Computed values

[LAK on r2SCAN geometries] InGaZnO4 quenched into the amorphous state at 3 K ps⁻¹, O atom (neighbours Ga at 1.92 Å (which has 4 O), Zn at 1.94 Å (4 O), Ga at 2.00 Å (4 O), Ga at 2.18 Å (5 O); 2.53 Å from the defect) at interstitial H (charge 0; as H on metal; nearest metals Zn at 1.8 Å, Zn at 2.1 Å, In at 2.6 Å, Zn at 2.8 Å and In at 3.1 Å) (remark: a learned potential made the glass; the structure isn't a minimum in HSE06; this form is never the stable one in HSE06): isotropic ¹⁷O hyperfine coupling = -22.4 MHz, principal ¹⁷O hyperfine value (smallest in size) = -12.7 MHz, principal ¹⁷O hyperfine value (middle in size) = -12.8 MHz, principal ¹⁷O hyperfine value (largest in size) = -41.7 MHz